With r2SCAN+U shifted to the HSE06 gap, we obtain for FeTe3O7Br (P21/c) an index of refraction at 589 nm along a principal axis tilted 23° from a of 2.12, a refractive index n<sub>b</sub> at 589 nm of 2.22 and an index of refraction at 589 nm for light polarized 43° from the c-axis of 2.28.